rhombohedral Mg₃WO₆ (R-3, No. 148) by HSE03 => calculated energy band gap 4.31 eV
Fe4AsP (P4mm), +2.4% biaxial strain in the (001) plane by SevenNet-0 (machine-learned potential) => elastic strain energy 6.732 meV/atom, half-trace of the in-plane stress tensor (compression negative) 3.530 GPa
CuFeSeTe (R3m) by PET-OMat-S (machine-learned potential) (remark: without LO-TO splitting) => top zone-centre optical mode 187 1/cm
monoclinic ordered PdSi₀.₂₅Ge₀.₇₅ (Pm, No. 6) by LDA (remark: doubtful: it includes the strain energy of another functional's geometry) => enthalpy of formation -0.51 eV/atom
D8m pentamolybdenum trisilicide, (001)-plane biaxial strain: +1% by AM05 => density of states within about 0.4 eV of the Fermi energy 0.623 states/eV per atom, elastic strain energy 4.632 meV/atom, half-trace of the in-plane stress tensor (compression negative) 5.178 GPa
rhombohedral BaTiF₆ (barium fluorotitanate) (R-3, No. 148), fixed BaSnF₆ cell by SCAN => calculated energy band gap 5.46 eV
cubic Rb₂TaNbO₆ (Fm-3m, No. 225), fixed K₂TaNbO₆ cell by PBE0 => calculated energy band gap 3.83 eV
monoclinic MgGeTe₃ (Pm, No. 6), +2.4% biaxial strain in (001), no Poisson relaxation by rev-vdW-DF2 => elastic strain energy 6.337 meV/atom, half-trace of the in-plane stress tensor (compression negative) 1.186 GPa
NiAs-type molybdenum mononitride (P6₃/mmc, No. 194) by PBEsol => density of states within about 0.2 eV of the Fermi energy 0.470 states/eV per atom, mean Fermi velocity ⟨vF⟩ 7.032 10⁵ m/s
CaF2-type nickel disilicide, +2% biaxial strain in (111), no Poisson relaxation by PBE => lowest Γ-point phonon frequency excluding acoustic modes (imaginary reported as negative) 268.1 1/cm
monoclinic PSeS (C2/m, No. 12) by PET-OMat-S+D3(BJ) (machine-learned potential) => average volume per atom 21.2 Å3/atom
monoclinic ordered Cd₀.₈₇₅Hg₀.₁₂₅S (Cm, No. 8), (010)-plane biaxial strain: +1% by PBEsol => calculated energy band gap 0.78 eV
tetragonal ordered Zr₀.₅Hf₀.₅O₂ (P-4m2, No. 115) by PW91 => enthalpy of formation -3.57 eV/atom
monoclinic ordered Si₀.₅Ge₀.₅ (Cm, No. 8) by PBEsol => calculated energy band gap 0.20 eV [observed: Si0.5Ge0.5 (alloy, amorphous): optical gap = 1.43 eV (film, hydrogenated a-Si,Ge:H, about 50 at.% Ge, magnetron sputtered, Tauc plot)]
monoclinic ScTi₄TaGa₈ (C2/m, No. 12), -3% [001] uniaxial strain, lateral dimensions fixed by WC => density of states within about 0.4 eV of the Fermi energy 0.659 states/eV per atom
hexagonal BeY₂As₂Te (P-6m2, No. 187), fixed BeLa₂As₂Te cell by r2SCAN => me* 0.69 m_0
tetragonal Sr₂RuSnO₆ (I4/m, No. 87), 10 GPa by PBEsol => volumetric change -5.277 %
HfTiS4 (P21/m) by r2SCAN => calculated energy band gap 0.95 eV
tetragonal IrRh₄Al₅ (P4/m, No. 83) by r2SCAN => calculated energy band gap 0.00 eV
hexagonal AgCuAl₂O₄ (P-6m2, No. 187), 9 GPa by optB86b-vdW+U => calculated energy band gap 1.78 eV
PtNiSi2 (Pmn21), -1.2% uniaxial strain along [100] by PBEsol => calculated energy band gap 0.00 eV
monoclinic ordered In₀.₅Al₁.₅O₃ (Cm, No. 8), (001)-plane biaxial strain: +1.6% by SevenNet-l3i5 (machine-learned potential) => average volume per atom 10.6 Å3/atom
tetragonal YAl₄N₅ (I4/m, No. 87) by r2SCAN+rVV10 => me* 0.41 m_0
orthorhombic BeBrCl (Pbam, No. 55), uniaxial strain ε = -1% along [001] by r2SCAN+rVV10 => direction-averaged hole mass mh (harmonic mean) 1.957 m_0, elastic strain energy 0.543 meV/atom, uniaxial stress (+ tensile, − compressive) -0.601 GPa
Na6InAuS4 (R-3) by PBE => average volume per atom 25.8 Å3/atom
lonsdaleite (C) (P63/mmc) by SCC-DFTB (tight binding) => direction-averaged hole mass mh (harmonic mean) 0.565 m_0 [observed: C (diamond, Fd-3m): hole mass = 0.75 m_e (298 K)]
orthorhombic PtPdSi₂ (Pmn2₁, No. 31), uniaxial strain ε = +3% along [010] by LAK => calculated energy band gap 0.00 eV
rhombohedral MgTi₄O₈ (R-3m, No. 166) by r2SCAN => density of states within about 0.4 eV of the Fermi energy 0.330 states/eV per atom
hexagonal TiS (titanium monosulphide) (P-6m2, No. 187), uniaxial strain ε = -2% along [0001] by GFN1-xTB (tight binding) => lowest Γ-point phonon frequency excluding acoustic modes (imaginary reported as negative) 248.6 1/cm
tetragonal Ni₅Zn₂Al₃ (P4/mmm, No. 123), +2% biaxial strain in (100), no Poisson relaxation by rev-vdW-DF2 => density of states within about 0.2 eV of the Fermi energy 0.509 states/eV per atom
orthorhombic TiPtSi (Pnma, No. 62), (001)-plane biaxial strain: +1.6% by HSE06 => calculated Eg (direct) 0.322 eV
ZrCr3B2 (P6/mmm) by PBEsol => average volume per atom 11.1 Å3/atom